{"compound": "orthorhombic RbHg2ScTe4", "space_group": "I222", "method": "r2SCAN meta-GGA", "orientationally averaged effective hole mass (harmonic average) [m0]": 1.636}